Calculated properties

Compound; Space group; Case; Theory; Remark; Result
NbCl5 + Al(C2H5)3 → Nb(C2H5)Cl4 + Al(C2H5)2Cl (gas-phase ligand exchange); -; -; r2SCAN-D4//ωB97X-D3(BJ); not checked against measurements; reaction enthalpy at 298 K -65.0 kJ/mol
NiNbB2; Pnma; geometry optimized at the r²SCAN level, axis convention b < a < c; hybrid DFT (HSE06); -; mean Fermi velocity 4.94 ×10⁵ m/s
2H-AlN; -; vacancy–C complex (V_N–C_N), charge +1, spin 1/2, about Cs symmetry, nucleus: Al with 4 N at 1.87 to 1.91 Å, 2.98 Å from the atom with the most spin, mean of 2 alike; DD-PBE0 on HSE06 geometries; -; net spin on the atom (in its Voronoi cell) 0.003 electrons
a free-standing (-111) film of 5 cation layers cut from monoclinic (P21/c) ZrO2; -; with 1 HCl taken up on each face per 44 Å² cell; one-shot HSE06 on r2SCAN+rVV10 orbitals and geometries; "not checked against measurements; sensitive to the arrangement of H; the k-mesh can miss a band edge"; electron affinity (from the bulk band edge, mean of both faces) 2.77 eV
anatase TiO2 with 4 Sn for Ti in 8 formula units; -; one quasi-random cell, stress-free, space group P2221, the ideal anatase cell's axes a ≤ b, single domain at 0 K and fixed strain; DFT (PBEsol); "the same calculation in r2SCAN+rVV10 missed its lab check; a very soft mode makes the permittivity uncertain along one axis"; "lowest principal static permittivity 14.5; middle principal static permittivity 69.5; highest principal static permittivity 128"
a 4-atom Cu cluster on monolayer h-BN; -; lowest heaped or upright form; r2SCAN+rVV10; -; "shortest Cu-Cu distance within the cluster 2.26 Å; shortest distance to a surface N atom 2.03 Å; net Bader charge on the cluster 0.05 e; net Hirshfeld spin moment on the cluster 0.0 μB; adhesion energy against the free cluster frozen in this shape (positive if bound) 1.32 eV"
reaction Ir(C2H4)2Cp(g) + 5/2 CH3CH(CH3)OH(g) → Ir(s) + 5/2 CH3C(CH3)O(g) + 9/2 C2H4(g); -; -; optB88-vdW//rev-vdW-DF2; this method missed its lab check, putting depositions too far uphill; "electronic reaction energy 1.40 eV; reaction free energy with each gas at 1 bar (200 °C) -1.92 eV; reaction free energy with each gas at 1 bar (300 °C) -2.54 eV; reaction free energy with each gas at 1 bar (400 °C) -3.15 eV"
Cr substitution at Mo paired with a neighbouring H adatom, free-standing 2D 2H-MoS2; -; -; r2SCAN+rVV10; such values missed their lab check; "transition level above valence band (+1/0) 0.31 eV; transition level below conduction band (+1/0) 1.46 eV; transition level relative to the vacuum level (+1/0) -5.85 eV; transition level above valence band (0/-1) 1.64 eV; transition level below conduction band (0/-1) 0.13 eV; transition level relative to the vacuum level (0/-1) -4.52 eV"
α-cristobalite SiO2(101) with 4.9 single silanols per nm²; -; "band of the O-H stretch of hydrogen-bonded OH bonded to Si (the lower in wavenumber of 2 such; one mode per cell) at the reacting site after the step O-SiH3* + H2O → O-SiH2(OH)* + H2 (earlier: SiH3(NiPr2) binds at O-H and loses NiPr2 as HNiPr2), 1.6 nm² cell"; r2SCAN+rVV10; "such values missed their lab check in r2SCAN+rVV10; the product may have lower forms"; "harmonic wavenumber 3431 cm-1; harmonic wavenumber with D in place of H 2503 cm-1"
solid Zr(C6H8B)(C7H7) (C6H8B has SMILES CB1C=C[CH-]C=C1, C7H7 has SMILES C1=CC=C[CH-]C=C1); -; orthorhombic molecular crystal in Pbca with 8 formula units in the unit cell; r2SCAN-D4//rev-vdW-DF2; the same calculation in rev-vdW-DF2 missed its lab check on differences between like compounds; "static sublimation energy (no vibrations) 102.0 kJ/mol; sublimation enthalpy at 298 K (estimated as the static energy minus 2RT) 97.0 kJ/mol; D4 dispersion part of the static sublimation energy 59.7 kJ/mol"
Sb_Ir in IrSi(011) (Si-terminated, site depth 0.8 Å); -; b < a < c setting, Sb relaxes off-site; rev-vdW-DF2; "this method missed its lab check on pure metals; metastable, as the impurity lies lower away from the site; reference state: a whole plane shifted sideways, so it may depend on the slab's size; reference state: metastable, as a structure with a displaced host atom lies lower"; segregation energy (from the like site 3.5 Å deep, negative if this site is favored) -2.20 eV
interstitial C solute at the [1-10] Σ9 (221) symmetric tilt grain boundary in CsCl-type NiAl; -; most favorable interstitial site, 1 solute per 0.74 nm² of boundary; DFT (r2SCAN); not checked against measurements; segregation energy from an interstitial site in bulk NiAl (negative if bound) -1.14 eV